Simulation summary

C<sub>2</sub>H<sub>4</sub>P<sub>4</sub> [Cc] by MGGAC (remark: doubtful) => orientationally averaged effective hole mass (harmonic average) 1.522 mₑ
HfZr2Pt4Sb4 [I-42m] by GGA-PBEsol => orientationally averaged effective hole mass (harmonic average) 0.485 mₑ
BeP<sub>2</sub> [P2<sub>1</sub>/c], at 10 GPa by r²SCAN => orientationally averaged effective hole mass (harmonic average) 0.389 mₑ
Mg<sub>2</sub>PAs<sub>3</sub> [Cmc2<sub>1</sub>] by GGA-PBEsol => orientationally averaged effective hole mass (harmonic average) 0.192 mₑ, Voigt–Reuss–Hill shear modulus 17.32 GPa, VRH Young's modulus 46.79 GPa, Poisson's ratio (Voigt–Reuss–Hill average) 0.350, longitudinal wave speed c<sub>L</sub> in a polycrystal 4.654 km/s
PbHfS<sub>3</sub> [Pm-3m] by MS2 (remark: doubtful) => orientationally averaged effective hole mass (harmonic average) 0.775 mₑ
C<sub>6</sub>H<sub>2</sub>Br<sub>2</sub>N<sub>2</sub>O [P2<sub>1</sub>2<sub>1</sub>2<sub>1</sub>], at 1 GPa by BLYP+D3(BJ) (remark: doubtful) => orientationally averaged effective hole mass (harmonic average) 6.438 mₑ
CO<sub>2</sub>-III [Cmce], at 4 GPa by rev-vdW-DF2 => orientationally averaged effective hole mass (harmonic average) 2.204 mₑ
N<sub>3</sub>Cl [Cmc2<sub>1</sub>], at 4 GPa by TASK (remark: doubtful) => orientationally averaged effective hole mass (harmonic average) 5.475 mₑ
SrLi<sub>2</sub>S<sub>2</sub> [I4<sub>1</sub>/amd] by r²SCAN => orientationally averaged effective hole mass (harmonic average) 0.744 mₑ
Rb<sub>2</sub>NaBi [P6<sub>3</sub>/mmc] by r2SCAN+D4 => orientationally averaged effective hole mass (harmonic average) 0.664 mₑ
YLuO<sub>3</sub> [Pnma], +1.5% biaxial strain in the (100) plane by GGA-PBEsol => orientationally averaged effective hole mass (harmonic average) 0.963 mₑ, elastic strain energy 4.410 meV per atom, mean in-plane stress (negative in compression) 3.731 GPa
Sr2Sc2O5 [C2/m] by LDA => orientationally averaged effective hole mass (harmonic average) 1.391 mₑ
InAl<sub>2</sub>P<sub>2</sub>As [P3m1], on the lattice of GaAl2P2As by TPSS => orientationally averaged effective hole mass (harmonic average) 0.299 mₑ
Sr<sub>4</sub>ZnCdPb<sub>4</sub>O<sub>2</sub>S<sub>12</sub> [P-4] by r²SCAN (remark: doubtful) => orientationally averaged effective hole mass (harmonic average) 0.480 mₑ
C<sub>6</sub>H<sub>12</sub>Se<sub>2</sub> [P-1], at 1 GPa by r2SCAN+D3(BJ) (remark: doubtful) => orientationally averaged effective hole mass (harmonic average) 3.553 mₑ
Pb2HgS2Cl2 [C2/m], +1% biaxial strain in the (001) plane by GGA-PBEsol (remark: doubtful: it relaxed to a cell whose proportions differ from the given one's by over 8%) => orientationally averaged effective hole mass (harmonic average) 2.685 mₑ, elastic strain energy 0.977 meV per atom, mean in-plane stress (negative in compression) 0.602 GPa
C2H6Hg [P21/c] by rev-vdW-DF2 (remark: doubtful) => orientationally averaged effective hole mass (harmonic average) 2.126 mₑ
Mg4CdSnS6 [P2/m], on the lattice of Mg4CdZnS6 by GGA-PBEsol => orientationally averaged effective hole mass (harmonic average) 0.484 mₑ
Li3GaN2 [Ia-3], -1% biaxial strain in the (110) plane by r²SCAN => orientationally averaged effective hole mass (harmonic average) 0.719 mₑ, elastic strain energy 1.521 meV per atom, mean in-plane stress (negative in compression) -2.729 GPa
LuAgS<sub>2</sub> [I4<sub>1</sub>md], at 6 GPa by r²SCAN => orientationally averaged effective hole mass (harmonic average) 0.437 mₑ
Sr<sub>2</sub>TeSe<sub>2</sub> [I4/mmm], at 4 GPa by LAK => orientationally averaged effective hole mass (harmonic average) 0.540 mₑ
orthorhombic perovskite MgTiO<sub>3</sub> by r²SCAN => orientationally averaged effective hole mass (harmonic average) 0.748 mₑ, median optical transition energy 6.104 eV
SbNO [I2<sub>1</sub>2<sub>1</sub>2<sub>1</sub>] by LDA => orientationally averaged effective hole mass (harmonic average) 2.046 mₑ
Na<sub>2</sub>LiSbS<sub>4</sub> [I-4], on the lattice of Na2LiSbSe4 by LDA => orientationally averaged effective hole mass (harmonic average) 1.306 mₑ